Simulation summary

Crystal & Space group & System & Theory & Remark & Result \\
\hline
B2 CoTi & Pm3̄m, cubic & - & DFT-PBE & - & average DOS within approximately ±0.4 eV of the Fermi level 0.938 states/eV per atom; spin polarization around the Fermi energy 32.56 %; highest spin moment of any atom 0.976 Bohr magnetons \\
V2W2MoC3N2 & Cm & - & AM05 & - & average DOS within approximately ±0.4 eV of the Fermi level 0.202 states/eV per atom \\
ordered NbS₁.₅Se₀.₅ & P3m1, trigonal & Br(Se), on 1 of 4 sublattice sites & PBE+D3(BJ) & - & average DOS within approximately ±0.4 eV of the Fermi level 0.597 states/eV per atom \\
ordered PtS₀.₅SeTe₀.₅ & Cm, monoclinic & Cl(S), on 1 of 6 sublattice sites & DFT (r2SCAN) & - & average DOS within approximately ±0.4 eV of the Fermi level 0.271 states/eV per atom \\
Al₃CuNi₂ & Cmmm, orthorhombic & - & LDA (VWN) & - & average DOS within approximately ±0.4 eV of the Fermi level 0.297 states/eV per atom \\
CuIn₅O₈ & F4̄3m, cubic & V(In)⁰ (4-fold site), cell size N_atoms = 28 & PBEsol+D3(BJ) & doubtful & average DOS within approximately ±0.4 eV of the Fermi level 0.514 states/eV per atom \\
IrSn2 & Fm-3m & Sb substituting for Sn, 12.5% Sb & DFT (LDA) & - & average DOS within approximately ±0.4 eV of the Fermi level 0.322 states/eV per atom \\
W4GeSi7 & Amm2 & neutral Si vacancy (site 5 of 5), 24-atom cell & DFT (LDA) & - & average DOS within approximately ±0.4 eV of the Fermi level 0.326 states/eV per atom \\
BiGa₂Sb & R3m, rhombohedral & - & DFT (LDA) & doubtful & average DOS within approximately ±0.4 eV of the Fermi level 0.092 states/eV per atom \\
MoS₃TeTi & P3m1, trigonal & Sb(S) (site 1 of 3), 8.33% Sb-doped & PBE+D3(BJ) & - & average DOS within approximately ±0.4 eV of the Fermi level 0.662 states/eV per atom; net spin magnetic moment per cell 0.001 Bohr magnetons; highest spin moment of any atom 0.001 Bohr magnetons \\
cobalt(II,III) sulfide & I4₁/amd, tetragonal & Nᵢ⁰, cell size N_atoms = 28 & DFT (r2SCAN) & - & average DOS within approximately ±0.4 eV of the Fermi level 0.575 states/eV per atom \\
GeSbZr & P4/nmm, tetragonal & V(Ge)⁰, cell size N_atoms = 24 & PW91 & - & average DOS within approximately ±0.4 eV of the Fermi level 0.408 states/eV per atom \\
AlAsGaN & P3m1, trigonal & Al(Ga)⁰, cell size N_atoms = 36 & DFT-PBEsol & - & average DOS within approximately ±0.4 eV of the Fermi level 0.111 states/eV per atom \\
Zr4C3N & R-3m & B substituting for N, 1 in 4 & DFT-PBEsol & - & average DOS within approximately ±0.4 eV of the Fermi level 0.172 states/eV per atom \\
C₁₂Si₉TaZr₂ & P31m, trigonal & - & WC & doubtful & average DOS within approximately ±0.4 eV of the Fermi level 0.172 states/eV per atom \\
Al₂Cu₂NiRh₃ & Fmm2, orthorhombic & - & DFT-PBEsol & - & average DOS within approximately ±0.4 eV of the Fermi level 0.814 states/eV per atom; formation energy referenced to the Pmm2 phases of Ni₂CuAl and Rh₂CuAl 16.11 meV per atom \\